DFT results

Within HSE06+D3(BJ), C$_{3}$H$_{6}$N$_{10}$Se$_{3}$ (space group P1) (at 2 GPa) is found to have a calculated minimum direct band gap of 1.001 eV. Rh2 Sn1 U2 (space group P4/mbm) (+4.5% biaxial strain in the (001) plane) was studied in DFT-r2SCAN, where its magnetic moment equals 0.77 μB per atom. P1 Ta1 (space group Cmcm) (+2% biaxial strain in the (001) plane) was studied in DFT-r2SCAN, where its D(E) averaged from about 0.2 eV below to about 0.2 eV above E$_{F}$ equals 0.365 states/eV per atom, its Fermi velocity averaged over the Fermi surface equals 5.515 10⁵ m/s, its strain energy E$_{s}$ equals 6.036 meV atom⁻¹ and its average in-plane stress (σ$_{xx}$ + σ$_{yy}$)/2 (tensile > 0) equals 3.556 GPa. Within DFT-PBEsol, Hf1 O6 Sr1 Te1 (space group P312) (remark: without LO-TO splitting) is found to have a highest-frequency Γ mode without LO–TO splitting of 673 cm-1. As1 K1 Mn1 (space group P4/nmm) was studied in rev-vdW-DF2 (remark: not the ground state), where its V/N equals 26.0 Å³ per atom. Ni2 Sb2 Zr1 (space group I4/mmm) was studied in WC, where its D(E) averaged from about 0.2 eV below to about 0.2 eV above E$_{F}$ equals 0.601 states/eV per atom. Within SCAN, Ca2Ni2O5 (space group P4/mmm) (+3.6% biaxial strain in the (110) plane) is found to have a D(E) averaged from about 0.2 eV below to about 0.2 eV above E$_{F}$ of 0.135 states/eV per atom. Within DFT-r2SCAN, Ag1 Au1 Ti2 (space group I4/mmm) is found to have a V/N of 16.7 Å³ per atom. Within DFT-r2SCAN, ordered In$_{2.5}$Al$_{0.5}$N$_{2}$P (space group P3m1) is found to have an a of 3.659 Å, a length of lattice vector c of 18.29 Å, a density of 5.631 g/cm3 and an average nearest-neighbor distance of 2.169 Å. Within r2SCAN+D3(BJ), Nb2 Pt1 S4 Se2 (space group C2/m) (+1.2% biaxial strain in the (010) plane) is found to have a d$_{max}$ from S to its first coordination shell of 2.619 Å and an out-of-plane strain normal to (010) of -0.304 %. C4 Nb3 (space group Immm) was studied in DFT-r2SCAN, where its V/N equals 10.5 Å³ per atom. Within GW (G₀W₀@PBE), Mg4SSe3 (space group Pmm2) is found to have a calculated band gap of 4.16 eV.